Calculated properties

Compound; Symmetry; Case; Functional; Remark; Result
(100)-oriented ZrNbNO3 surface; P21; film thickness 14.9 Å; WC; -; conduction band minimum below the vacuum level 4.17 eV
BaCuN; P42/mmc; neutral N vacancy, 24-atom cell, chemical potentials of the pure elements; r²SCAN+D3(BJ)-ATM+SOC; -; energy of formation 1.98 eV
CdIn2O4; I41/amd; Pd replacing In, 1 out of 8; r²SCAN+D3(BJ); doubtful; substitution energy 4.07 eV
Mg5Pt6Al; Immm; Fe replacing Pt (13-fold site), 1 out of 12; r2SCAN meta-GGA; -; substitution energy 2.29 eV
(001)-oriented Y2Se3 surface; Fddd; film thickness 12.1 Å; r2SCAN meta-GGA; -; conduction band minimum below the vacuum level 3.38 eV
Fe2Co2Ni; I4mm; (110) surface, 6.9 Å film; r²SCAN+rVV10; -; E_vac − E_F 4.49 eV
(11-20)-oriented CoNiCu3 surface; R3m; film thickness 3.7 Å; SOGGA; -; theoretical bandgap 0.00 eV
(010)-oriented GdSi surface; Pnma; film thickness 5.8 Å; PBEsol+SOC; -; γ_surf 1.30 J m-2